r2SCAN with HSE06 band edges gives Al(Hf) in Ba₄Hf₃O₁₀ (I4/mmm) (4e Wyckoff site, (x, y, z) = (0, 0, 0.14)) a zero-phonon line for electron capture in charge state 0 of 4.03 eV, a Franck–Condon relaxation energy on electron trapping by the 0 charge state of 1.02 eV, a mean energy of the phonons coupled to electron capture by a center of charge 0 of 53 meV, a lower limit of the Huang-Rhys parameter for electron capture at q = 0 of 19.4, a classical electron capture barrier for charge state 0 of 2.21 eV and a peak emission energy E_em for electron capture at charge 0 (if radiative) of 3.01 eV.

r2SCAN+rVV10 predicts that a randomly substituted solid solution of HgSeTe (Te content 61.9%) (P3₂21) has an average first-neighbour Hg–Se interatomic distance of 2.55 Å and an average first-neighbour Hg–Te interatomic distance of 2.71 Å.

DFT-HSE06 predicts that Si(O) in monoclinic ZrO₂ (4e Wyckoff site, (x, y, z) = (0.43, 0.17, 0.66)) (remark: further charges may be stable) has a (4+/2+) charge transition level above the VBM of 3.39 eV, a (4+/2+) charge transition level below the CBM of 1.86 eV, a (2+/0) charge transition level above the VBM of 4.32 eV, a (2+/0) charge transition level below the CBM of 0.94 eV, a (0/2-) charge transition level above the VBM of 4.67 eV and a (0/2-) charge transition level below the CBM of 0.59 eV.

r2SCAN with HSE06 band edges predicts that Ge(Be) in BeCdGe₂P₄ (I4̄) (remark: further charges may be stable) has a (2+/+) charge transition level above the VBM of 0.95 eV, a (2+/+) charge transition level below the CBM of 0.77 eV, a (+/0) charge transition level above the VBM of 1.27 eV and a (+/0) charge transition level below the CBM of 0.44 eV.

DFT-r2SCAN predicts that the (131) surface of YGe₃ (Cmcm) (terminated by 2 Ge, with Ge beneath) has a γ_surf of 0.91 J m⁻².

DFT-r2SCAN predicts that the (100) surface of HfZrO₄ (P4/nbm) (terminated by 2 O, with HfZr beneath, from the bulk band edges) has an electron affinity (EA) of 3.83 eV.

r2SCAN+rVV10 with HSE06 band edges predicts that C on As's site in InGaAs2 (I-42d) (in the growth that favours it most) has a formation energy with the Fermi level at midgap of 2.14 eV.

DFT-r2SCAN predicts that the (201̄) surface of TaAs₂ (C2/m) (As-terminated, with As and Ta beneath) has a direction-averaged surface stress (tensile positive) of 1.4 N/m.